Simulation summary

At the GGA-PBEsol level, tetragonal iridium dioxide (P42/mnm) (rutile-type, [001] shear of (110) planes, otherwise stress-free) shows a true shear stress (at 21% shear strain) of 22.6 GPa, a true shear stress (at 24.5% shear strain) of 25.9 GPa and a true shear stress (at 28% shear strain) of 28.9 GPa.
According to HISS, a near-interfacial As vacancy in the HfO2/GaAs(001) heterostructure (Ga-terminated substrate) (4.7 Å into the GaAs from interface 1, the upper cation-terminated (001) face of GaAs against HfO2, at a site bonded to 4 Ga, Fermi level at the VBM of GaAs, against grey As) (remark: one site in one model; the defect moves or rebonds away from this site; not checked against measurements) has a formation energy (charge -3) of 7.53 eV.
At the transition-state theory on RPBE//r2SCAN+rVV10 level, the reaction O-WCl4* + H2S → O-WCl3(SH)* + HCl (co-reactant's ligand exchange; following O-H* + WCl5 → O-WCl4* + HCl; the grafted W is bonded to one O and one OH of the surface) on OH-terminated α-cristobalite SiO2(101), 4.9 single SiOH/nm² (1.63 nm² simulation cell) (remark: r2SCAN+rVV10 missed its lab check on barriers; the saddle may be that of another motion) shows a log10 of the rate constant of crossing the barrier in s⁻¹ (from the adsorbed state, 300 °C) of 7.3 and a log10 of the rate constant of crossing the barrier in s⁻¹ (from the adsorbed state, 400 °C) of 8.2.
At the harmonic transition-state theory on r2SCAN+rVV10//rev-vdW-DF2 level, the reaction Ni(iPr-amd)2* → Ni(iPr-amd)* + iPr-amd* on Ni/Si-terminated NiSi(111) precovered with 2.6 H per nm² (1.54 nm² cell, iPr-amd: N,N'-diisopropylacetamidinate) (remark: the same calculation in rev-vdW-DF2 missed its lab check on clean surfaces' barriers; the layer rearranges into a higher form than its reference, and a lower one may exist; may be too fast, as any rise to the separated fragments isn't counted) shows a log10 of the forward rate constant in s⁻¹ (200 °C) of 11.4, a log10 of the forward rate constant in s⁻¹ (300 °C) of 11.6, a log10 of the forward rate constant in s⁻¹ (400 °C) of 11.8 and a log10 of the reaction probability per collision from the gas (300 °C, if the layer doesn't block it) of 0.0.
According to PBEsol on r2SCAN geometries, an Ga atom inserted into amorphous Ga2O3 (Fermi level in the centre of the gap) (remark: not checked against measurements; a learned potential made the glass) has a most stable charge state of 3 e.
According to LAK on r2SCAN geometries, a Ga atom (bonded to 4 O at 1.81 to 1.88 Å) (the lower in coupling of 2 such) in amorphous Ga-Zn-O with Ga:Zn = 2:1 (non-defective cell, melt-quench realization 5) (remark: such values missed their lab check; a learned potential made the glass) has a quadrupole coupling C_Q of ⁷¹Ga of 10.2 MHz.
According to BEEF-vdW + harmonic transition-state theory on rescaled rev-vdW-DF2 geometries and vibrations, C diffusion toward the bulk at the Sc-terminated ScSi(010) surface (setting with b > a > c, 1.7 C per nm², inward path from the most stable surface site to the most stable site up to 2.15 Å deep) (remark: not checked against measurements; run without spin, though it may be magnetic) has a log10 of the rate constant in s⁻¹ (200 °C) of 5.1, a log10 of the rate constant in s⁻¹ (300 °C) of 6.5 and a log10 of the rate constant in s⁻¹ (400 °C) of 7.4.
At the r2SCAN on PBEsol geometries level, antisite disorder in RuAl (Pm-3m) (long-range order parameter 0.91, where 1 is ordered and 0 random, begun with parallel moments) (remark: this functional tends to overestimate metals' moments) shows a mean size of an atom's magnetic moment of 0.05 μB and a largest size of an atom's magnetic moment of 1.54 μB.